Computed values

crystal & system & theory & remark & result \\
\hline
amorphous indium gallium zinc oxide with an atomic ratio of In:Ga:Zn = 4:1:1 & O atom (bonded to 3 In at 2.02 to 2.23 Å), defect-free quenched configuration #1 & LAK on r2SCAN geometries & such values missed their lab check; a learned potential made the glass & ¹⁷O quadrupolar coupling constant C_Q 5.19 MHz \\
the gas-phase ion-pair formation e⁻ + MoCl3(NCMe) → MoCl2(NCMe)⁺ (rearranged) + Cl⁻ + e⁻ & NCMe: acetonitrile & r2SCAN-D4//ωB97X-D3(BJ) & not checked against measurements & 0 K thermochemical limit for the reaction 6.96 eV \\
interstitial H in amorphous In-Ga-Zn-O with an In:Ga:Zn atomic ratio of 1:4:1 & charge -1 (hydroxyl), O–Ga bond lengths 1.97, 2.08 and 2.11 Å, H to next O 1.65 Å & DFT (r2SCAN) & a learned potential made the glass; this method's wavenumbers just missed their lab check & ν_O-H (harmonic) 3162 cm-1; oxygen–hydrogen bond length 0.990 Å; Q$_{B}$(H) 0.62 e \\
step SiIN(C(CH$_{3}$)(NCH(CH$_{3}$)$_{2}$))(CH(CH$_{3}$)$_{2}$)(ad) → MeC(NiPr)2(ad) + SiI(ad) at the Ni-terminated (100) face of δ-phase Ni$_{2}$Si (axis convention b < a < c) & iPr-amd: N,N'-diisopropylacetamidinate & harmonic transition-state theory on r2SCAN+rVV10//rev-vdW-DF2 & the same calculation in rev-vdW-DF2 missed its lab check on barriers; the surface itself rearranges; the barrier may be too low, as DFT didn't follow the whole path & log10 of the forward rate constant in s⁻¹ at 200 °C 3.2; log10 of the forward rate constant in s⁻¹ at 300 °C 4.7; log10 of the forward rate constant in s⁻¹ at 400 °C 5.8 \\
amorphous InGaZnO$_{4}$ (a-InGaZnO$_{4}$) & O atom (bonded to 2 In, 1 Ga and 1 Zn; 3.14 Å from the defect) at an O vacancy (charge 0; the missing O was bonded to 2 In, 1 Ga and 1 Zn; nearest metals In at 2.0 Å, In at 2.1 Å, Ga at 2.4 Å, Zn at 2.4 Å and In at 3.2 Å) & DFT (r2SCAN) & not checked against measurements; a learned potential made the glass; with the core hole its sign may differ & initial-state O 1s core-level binding energy shift relative to the O average in the defect-free film -0.10 eV; O 1s binding energy shift in the initial-state approximation, relative to the same atom without the defect -0.13 eV \\
wurtzite AlN(0001) film sandwiched between Si-terminated NiSi$_{2}$(111) electrodes under short-circuit conditions & 8-cation-layer film, CaF2-type NiSi$_{2}$ strained to the film lattice, abrupt monodomain model & LDA on r2SCAN+rVV10 geometries & the same calculation in HSE06 missed its lab check; the electrode is strained by up to 5.8%; an electrode reconstructed & Schottky barrier for electrons Φ$_{Bn}$ (P away from the contact) 1.54 eV; electron SBH at the interface on the head side of the polarization vector 2.42 eV; E$_{F}$ − E$_{V}$ at the interface that the polarisation points away from 2.81 eV; hole barrier height for polarization directed toward the interface 1.93 eV \\
Ce-substituted Pca2₁ HfO$_{2}$, 6.25% of cation sites & film orientation (001), +3% biaxial strain, Hf$_{30}$Ce$_{2}$O$_{64}$ simulation cell, one quasi-random structure & DFT-PBEsol & not checked against measurements & cell parameter a 5.405 Å; b lattice parameter 5.197 Å; c-axis lattice parameter 4.985 Å \\
the aqueous cleavage of the Si-H bond of Si(GeH3)2F-H (a cluster model of SiGe) by water & 3 further explicit waters, in pure water, associative path & LC-ωPBE-D3(BJ)/SMD//B3LYP-D4 & this method missed its lab check & ΔG‡(25 °C, largest rise from reactants or any earlier minimum) 77.7 kJ mol⁻¹; log10(k$_{Eyring}$/s⁻¹) per bond at 25 °C in pure water -0.8 \\
cyclo[CH(CH(CH3)2)CH2CH2CH(CH3)CH2CH2] adsorbed on Ru(10-15) & - & detailed balance with unit sticking on r2SCAN+rVV10//rev-vdW-DF2 & the same calculation in rev-vdW-DF2 missed its lab check on binding energies & log10 of the rate constant for desorption in s⁻¹ at 200 °C -1.2; log10 of the rate constant for desorption in s⁻¹ at 300 °C 2.1; log10 of the rate constant for desorption in s⁻¹ at 400 °C 4.3 \\
wurtzite AlN with Ge on 6.25% of the cation sites and compensating vacancies on 2.08% of the cation sites & stress-free, one quasi-random Al44Ge3N48 cell, single domain & r2SCAN+rVV10 & not checked against measurements & elastic stiffness coefficient c11 (Voigt notation) 388 GPa; elastic stiffness coefficient c12 (Voigt notation) 133 GPa; elastic stiffness coefficient c13 (Voigt notation) 104 GPa; elastic stiffness coefficient c33 (Voigt notation) 367 GPa; elastic stiffness coefficient c44 (Voigt notation) 117 GPa \\
delta-TiN & Mo$_{Ti}$ & RPBE & not checked against measurements & V$_{rel}$ 0.9 Å³; slope of the defect formation energy versus biaxial strain in the (001) plane (tensile positive) -24 meV/%; strain derivative of the defect formation energy under uniaxial tension along [100] -10 meV/% \\
amorphous In-Zn oxide (In:Zn = 1:2) & O atom (bonded to 1 In and 3 Zn at 1.89 to 2.17 Å), defect-free, quenched sample 2 & DFT (r2SCAN) & such values missed their lab check; a learned potential made the glass & ¹⁷O quadrupolar coupling constant C_Q -3.65 MHz; asymmetry parameter of the nuclear quadrupole interaction 0.52 \\
hydroxylated α-cristobalite SiO$_{2}$(101) with 4.9 single silanols per nm² & reaction O-H* + Ni(acac)2 → O-Ni(acac)* + Hacac (first ligand exchange), 1.63 nm² surface cell & HSE06-D3(BJ)//r2SCAN+rVV10 & r2SCAN+rVV10 missed its lab check on barriers; a spin crossing wasn't calculated; its electronic state is in doubt & ΔE‡ (from the adsorbed state) 0.87 eV; transition state energy with respect to the isolated reactants -0.58 eV; activation energy of the reverse reaction starting from the adsorbed products 0.19 eV \\
decomposition of SiHBr* into SiBr* and H* over Si/Ti-terminated TiSi$_{2}$(131) in the C54 phase (lattice constants ordered a < b < c) & - & r2SCAN+rVV10//rev-vdW-DF2 & not checked against measurements & ΔE$_{r}$ (each adsorbed species calculated separately) 0.99 eV \\
wurtzite GaN with Be on 12.5% of the cation sites and Si on 12.5% of the cation sites & stress-free, one quasi-random Ga36Be6Si6N48 cell, single domain & hybrid DFT (HSE06) & not checked against measurements & piezoelectric stress constant e33 0.48 C/m2; piezoelectric stress constant e31 -0.35 C/m2; piezoelectric stress constant e15 -0.23 C/m2; e$_{31}$,eff of a substrate-clamped thin film -0.47 C/m2 \\
one yttrium atom on a free-standing, defect-free graphene sheet & at its adsorption site & r2SCAN+rVV10 & this method missed its lab check & atom-to-midplane distance of the sheet 2.12 Å \\
Al3Sc & A step (close-packed, with a square microfacet) on the (111) surface, L12 structure, unreconstructed, one layer high, from the vicinal (112) surface with terraces 6.7 Å wide, second lowest-energy edge termination in PBEsol at midway chemical potentials, whose least coordinated atom is Al with 7 neighbours, with 0.33 fewer Sc atoms per period than the crystal and its terraces would have, mean over the Al atoms with 10 neighbours within 3.46 Å & DFT-PBEsol & - & displacement Δz from the ideal bulk site along the outward normal of the vicinal surface 0.13 Å; mean signed deviation of bond lengths from their bulk values 0.5 % \\
clean Si-Co-Si trilayer-terminated CoSi$_{2}$(111) & O atom (in OH; bonded to H, and to Si of the surface) of reacted acetic acid (split into C2H3O (on Co and Si) and OH (on Si)), adsorbed at a surface density of 0.91 × 10¹⁴ per cm² & r2SCAN+rVV10 & other products may be lower & d(O–H) 0.97 Å; O–Si bond length to the surface 1.66 Å; vertical offset Δz from the highest non-H atom of the pre-adsorption surface 1.6 Å \\
Si(110), with one H on each top Si atom & reaction Si-H* + HfCl4 → Si-HfCl3* + HCl (ligand exchange on a hydrogen-ended surface), 1.25 nm² surface cell & RPBE//r2SCAN+rVV10 & not checked against measurements & precursor-state adsorption energy before reaction (negative = bound) 0.26 eV; E$_{rxn}$ (separated products vs. separated reactants) 2.01 eV; reaction energy ΔE, separated reactants → adsorbed products (before desorption) 2.08 eV; energy needed to release the adsorbed product into the gas phase -0.07 eV \\
amorphous indium gallium zinc oxide with an atomic ratio of In:Ga:Zn = 2:1:3 & O atom (of a hydroxyl; neighbours Zn at 2.23 Å (which has 4 O), Zn at 2.28 Å (5 O), In at 2.35 Å (6 O), In at 2.44 Å (6 O); H at 0.974 Å; 0.97 Å from the defect) at interstitial H (charge -1; as a hydroxyl; nearest metals Zn at 2.5 Å, Zn at 2.6 Å, In at 2.7 Å, In at 2.9 Å and Zn at 2.9 Å) & DFT (r2SCAN) & such values missed their lab check; a learned potential made the glass; it may ionize in a larger cell; metals trap two of the electrons, and in HSE06 such forms are almost never as stable as charge +1 & ¹⁷O quadrupolar coupling constant C_Q -6.73 MHz; asymmetry parameter of the nuclear quadrupole interaction 0.21 \\
CH$_{3}$C(O)CHC(CH$_{2}$)O adsorbed on Si-terminated PtSi(011) (axes b < a < c) & - & rev-vdW-DF2 & - & smallest bond length between C of the adsorbate and Si of the surface 2.02 Å; smallest bond length between O of the adsorbate and Si of the surface 1.73 Å; r$_{max}$(C–C), adsorbate-internal bonds 1.48 Å; length of the longest C-O bond within the adsorbed species 1.37 Å \\
the aqueous cleavage of the Si-N bond of Si(NH2)(OH)2-NHSiH3 (a cluster model of silicon nitride) by acid hydrolysis with H3O⁺ & 3 further explicit waters, etchant at 1 mol/L, associative path & DLPNO-CCSD(T)/CBS//B3LYP-D4 plus ωB97M-V/SMD solvation & this method missed its lab check; the change with temperature is unreliable; ωB97M-V's Si-N barriers are far below those from measured etch rates & per-bond log10 TST rate (rate in s⁻¹) for 1 M etchant at T = 80 °C 9.0; per-bond log10 TST rate (rate in s⁻¹) for 1 M etchant at T = 160 °C 7.7 \\
reaction Pb(OH)$_{4}$(g) + e⁻ → Pb(OH)$_{3}$(g) + OH⁻(g) & - & r2SCAN-D4//ωB97X-D3(BJ) & not checked against measurements & 0 K thermochemical limit for the reaction 0.63 eV \\
*IrCl(CO)$_{3}$ + *AlH$_{3}$ → *Ir(CO)$_{3}$ + *AlH$_{3}$Cl on the mixed Al/Ir-terminated IrAl(110) surface & - & r2SCAN+rVV10//rev-vdW-DF2 & this method puts whole depositions too far uphill; a bond is so stretched that an adsorbate may be little more than its pieces & ΔE$_{r}$ (each adsorbed species calculated separately) -0.93 eV \\